Calculations on tetragonal intermetallic CoNi2Al2 (I4/mmm) with EAM (force field) (remark: doubtful: it relaxed to a cell whose proportions differ from the given one's by over 8%; without LO-TO splitting) yield a highest zone-center phonon of 413 cm⁻¹. With PBEsol, we obtain for triclinic intermetallic Sn2HgBi2 (P-1) (remark: without LO-TO splitting) a highest zone-center phonon of 111 cm⁻¹.